Within PBE0-D3(BJ), the gas-phase reaction Si(OMe)3(SH) → Si(OMe)3 + SH is found to have a r(Si-S), leaving ligand, reactant geometry of 2.126 Å, a total Wiberg-Mayer bond order to the dissociating ligand of 0.92, a relaxed force constant of the breaking bond of 246 N/m, an atoms-in-molecules (AIM) charge on the leaving ligand in the reactant of -0.71 e and an electronic bond dissociation energy without fragment relaxation of 411 kJ mol⁻¹. Interstitial Ta in hexagonal La2O3 (P-3m1) (with the pure elements as reservoirs) was studied in HSE06 (remark: a lower state may be missing; an unsure finite-size correction; a hybrid suits this metal reservoir poorly; not checked against measurements), where its formation energy (E$_F$ = E$_g$/2) equals 0.66 eV, its q minimizing the formation energy E$_f$(q) at E$_F$ = E$_g$/2 above the VBM equals 5 e and its ΔE$_f$(q = +5) with the Fermi energy at the VBM equals -12.52 eV. Within HSE06, Sn_S point defect in suspended monolayer 1T-HfS$_2$ (remark: depends on the cell's size; not checked against measurements) is found to have a formation energy when neutral (from α-Sn and α-S) of 4.57 eV. Within HSE06 on r2SCAN geometries, an O atom (bonded to 1 In, 1 Ga and 2 Zn; 2.86 Å from the defect) at an O vacancy holding one H (charge +1; as H on metal; the missing O was bonded to 1 In, 1 Ga and 2 Zn; nearest metals Ga at 2.0 Å, Zn at 2.2 Å, Zn at 2.4 Å, In at 3.0 Å and Ga at 3.1 Å) in amorphous-phase InGaZnO$_4$ (remark: such values missed their lab check; a learned potential made the glass) is found to have a ¹⁷O QCC (C_Q) of 3.33 MHz. A boron substitutional on gallium in α-gallium(III) nitride (total magnetic moment 1 μB for q = +1 and 0 μB for q = 0) was studied in DD-r2SCAN (remark: such values missed their lab check), where its vertical luminescence energy for conduction-band electron capture, initial defect charge +1 equals 1.92 eV and its vertical photoionisation energy for hole release from charge state +1 equals 1.77 eV. Within r2SCAN + SOC, AlAgLi$_2$ (F$\bar{4}$3m) (remark: not checked against measurements) is found to have a specific Sharvin conductance, (001) plane of 0.847 ×10¹⁵ S/m², a specific Sharvin conductance, (110) plane of 0.825 ×10¹⁵ S/m², a specific Sharvin conductance, (111) plane of 0.854 ×10¹⁵ S/m² and a ⟨G/A⟩ in the ballistic limit, averaged over all plane normals of 0.842 ×10¹⁵ S/m². Within PBEsol, AlN in the wurtzite structure ((0001) growth plane, -2% biaxial strain) (remark: not checked against measurements) is found to have a static k value perpendicular to the c-axis at fixed strain of 7.95 and a static dielectric constant along c at fixed strain of 9.41. a Ga dangling bond (backed by three N) near the interface of SiO2 on the polar faces of GaN (0.7 Å into the GaN from interface 1, the Ga face, (0001), of GaN against SiO2, total charge 0, reaction: among the atoms of Ga• + HF, a step that breaks Ga-O, Ga-F, Ga-O and O-H and forms Ga-F and H-H) was studied in LC-ωPBE (remark: one path at one site in one model; a more direct path may be much lower; an end point may not be fully relaxed; may include a change elsewhere in the stack; more than one step, with one saddle converged; not checked against measurements), where its reverse reaction barrier equals 0.89 eV. cyclo[CCCHCHCH] adsorbed on Ni/Si-terminated NiSi(111) precovered with 13.0 Si per nm² (surface cell area 1.16 nm²) was studied in r2SCAN+rVV10//rev-vdW-DF2 (remark: the same calculation in rev-vdW-DF2 missed its lab check on clean surfaces), where its formation energy referenced to gas-phase CH$_4$ and H$_2$ equals 6.26 eV. the Si(NH$_2$)$_3$ + Cl⁻ channel of DEA to gaseous SiCl(NH$_2$)$_3$ was studied in B2GP-PLYP-D3(BJ)//ωB97X-D3(BJ) (remark: not checked against measurements), where its thermodynamic energy threshold E$_{thr}$ at 0 K equals 1.54 eV. Within RPBE, the Σ53 (6-41)[11-2] symmetric tilt grain boundary in fcc Cu (remark: the same calculation in r2SCAN missed its lab check; may depend on the cell's size) is found to have a grain-boundary energy, γ$_{GB}$ of 0.632 J/m². antipolar orthorhombic (Pbca) HfO2 with Sm on 6.25% of the cation sites and compensating vacancies on 1.56% of the O sites (stress-free, one quasi-random Hf30Sm2O63 cell) was studied in r2SCAN+rVV10, where its ECN(Sm) equals 6.9, its d$_{mean}$(Sm), bond length equals 2.337 Å, its ECN(Hf) equals 6.7, its d$_{mean}$(Hf), bond length equals 2.128 Å, its ECN(O) equals 3.4 and its d$_{mean}$(O), bond length equals 2.133 Å.